Calculated properties

DFT-PBEsol gives RuPtNiSi3 [No. 160] an energy of formation of -0.33 eV/atom. DFT-HSE06 gives Ta2VPt [P4/mmm] an energy of formation of -0.43 eV/atom. DFT-r2SCAN predicts that Au5Cu4 [No. 139] has an energy of formation of -0.03 eV/atom. DFT-PBEsol gives Ta4Nb2V [No. 65] an energy of formation of 0.09 eV/atom. DFT (LDA) gives Ag2LaCu [No. 216] an energy of formation of -0.05 eV/atom. AM05 gives ordered In0.4Ga0.2Al0.4Sb [No. 160] an energy of formation of -0.08 eV/atom. Experiment gives GeP (C2/m) a formation enthalpy of -21 kJ/mol (298.15 K). r2SCAN+rVV10 predicts that GeP [R3m] has an energy of formation of -0.01 eV/atom. vdW-DF-cx predicts that Ti2RuB2 [No. 127] (remark: doubtful: it includes the strain energy of another functional's geometry) has an energy of formation of -0.97 eV/atom. rev-vdW-DF2 gives In4S5Te [C2/m] an energy of formation of -0.48 eV/atom. DFT-PBEsol predicts that SrMg2Zn2 [No. 139] has an energy of formation of -0.16 eV/atom. SCAN+rVV10 gives NaAgYInI6 [R3] an energy of formation of -1.24 eV/atom. DFT-PBEsol predicts that La5YAu4Hg2 [No. 107] has an energy of formation of -0.69 eV/atom. MACE-MPA-0 (machine-learned potential) gives CrC2 [No. 191] (remark: not the ground state) an energy of formation of 0.85 eV/atom. MS-B86bl predicts that BaSc2Te4 [Cccm] (remark: doubtful: it includes the strain energy of another functional's geometry) has an energy of formation of -1.32 eV/atom. SevenNet-l3i5 (machine-learned potential) gives BeCd3Te4 [No. 215] an energy of formation of -0.43 eV/atom. DFT-PBEsol gives Nb3CrRu4 [No. 229] an energy of formation of -0.10 eV/atom. r2SCAN+D3(BJ) gives chalcopyrite MgSnSb2 (remark: doubtful: it includes the strain energy of another functional's geometry) an energy of formation of -0.19 eV/atom. MS-B86bl predicts that Ba4Ga3Si5 [P3m1] has an energy of formation of -0.41 eV/atom. SCAN gives Ti2AgAl8 [No. 123] (remark: doubtful: it includes the strain energy of another functional's geometry) an energy of formation of -0.25 eV/atom. DFT-PBEsol gives NbZrTa2N4 [No. 25] an energy of formation of -1.42 eV/atom. DFT-r2SCAN predicts that ordered In0.5Al0.25Ga0.25Sb0.25As0.75 [No. 8] has an energy of formation of -0.38 eV/atom. DFT-HSE06 gives Mg4Zn3CdIn4 [P-43m] an energy of formation of -0.04 eV/atom. DFT (LDA) gives ordered MgNbI0.5Br3.5 [No. 8] (remark: doubtful: it includes the strain energy of another functional's geometry) an energy of formation of -1.27 eV/atom. DFT-PBEsol predicts that thiogallate-type cadmium aluminum selenide has an energy of formation of -0.78 eV/atom.